Computed values

Formula, Case, Method, Remark, Result
clean Cu(111), "reaction C5H5* → C5H4* + H* (ligand's decomposition on a metal; following CpH → C5H5* + H), slab model with a 0.88 nm² lateral cell", r²SCAN+rVV10, -, net Bader charge of the reacting H atom at the saddle point -0.06 e
clean (001) surface of anatase TiO2, "etch step *OH + *OH → *O + H2O(g) (H2O forming from OH and a neighbouring OH; once the site has reacted with 2 HBr), periodic surface cell, 1.28 nm² in area", r²SCAN+rVV10, "the reference surface relaxed to a lower form; the saddle covers only a later part of the step; the surface is metastable, as it has a lower form", Bader charge of the reacting H at the TS 0.64 e
otherwise H-covered InN(000-1), "reaction C2H5* + H* → C2H6(g) (recombinative desorption) at two neighbouring top atoms (N-C2H5 and N-H), H on three top atoms in four, 1.30 nm² cell", r²SCAN+rVV10, its electronic state is in doubt, net Bader charge of the reacting H atom at the saddle point 0.23 e; net Bader charge of the reacting C atom at the saddle point -0.08 e
bare amorphous Al2O3, "etch step *OH + *OH → *O + H2O(g) (H2O forming from OH and a neighbouring OH; once the site has reacted with 2 HF), at a site with one O that starts bonded to H at 0.97, Al at 1.86 and Al at 1.87 Å, whose 0.97 Å bond breaks, 1.11 nm² cell", r²SCAN+rVV10, one patch of a glass that a learned potential made; charges from the smooth valence density, net Bader charge on the H atom involved in the reaction at the transition state 0.69 e
"aminated monoclinic HfO2(001), with 3.8 bridging NH2 and 3.8 bridging OH per nm²", "reaction N-H* + SiH3(NiPr2) → N-SiH3* + HNiPr2 (first ligand exchange), 1.06 nm² cell", r²SCAN+rVV10, charges from the smooth valence density, q_Bader(reacting H) at the TS 0.49 e; q_Bader(reacting Si) at the TS 2.86 e